First-principles data

We ran DFT (r2SCAN) on an O atom (neighbours Ga at 1.82 Å (which has 3 O), Ga at 1.94 Å (5 O), In at 2.08 Å (6 O); 2.68 Å from the defect) at interstitial H (charge -1; as H on metal; nearest metals Ga at 1.6 Å, Zn at 1.7 Å, In at 3.3 Å, Ga at 3.4 Å and In at 3.4 Å) in amorphous InGaZnO4 of low density (5.24 g/cm³) (remark: such values missed their lab check; a learned potential made the glass; usually not the lowest form at this charge) and found that its C_Q(¹⁷O) is 4.05 MHz and its ηQ is 0.77.